DFT results

r²SCAN shifted to the HSE06 gap gives CaBi2PdO6 (space group R3) a refractive index at long wavelengths of 2.51, an electronic permittivity of 6.32, a refractive index at 589 nm of 2.72, a birefringence at long wavelengths of 0.074, a birefringence at 589 nm of 0.117 and an onset of direct absorption at 1 per μm of 2.55 eV.

r²SCAN shifted to the HSE06 gap gives KCu4AsS4 (space group P21) a refractive index at long wavelengths of 2.66, an electronic permittivity of 7.08, a refractive index at 589 nm of 2.98, a birefringence at long wavelengths of 0.195, a birefringence at 589 nm of 0.259 and an onset of direct absorption at 1 per μm of 2.35 eV.

r²SCAN+U shifted to the HSE06 gap predicts that Rb2VO(P2O7) (space group P212121) has a refractive index at long wavelengths of 1.60, an electronic permittivity of 2.56, a refractive index at 589 nm of 1.61, a birefringence at long wavelengths of 0.071, a birefringence at 589 nm of 0.076 and a Abbe number of 56.

r²SCAN+rVV10 shifted to the HSE06 gap predicts that KCaBiBr6 (space group P-31c) has a refractive index at long wavelengths of 1.92, an electronic permittivity of 3.69, a refractive index at 589 nm of 1.99, a birefringence at long wavelengths of 0.021, a birefringence at 589 nm of 0.025 and a Abbe number of 17.